Within GFN1-xTB (tight binding), Si is found to have a longitudinal speed of sound in a polycrystal of 8.319 km/s, a transverse speed of sound in a polycrystal of 4.711 km/s and an elastic Debye temperature of 556.8 K. As measured, it has a longitudinal speed of sound of 8.95 km/s (298 K, isotropic average from elastic moduli), a transverse speed of sound of 5.344 km/s (cubic, 0 K) and a Debye temperature of 636 K (calorimetric, near 0 K, from T^3 law).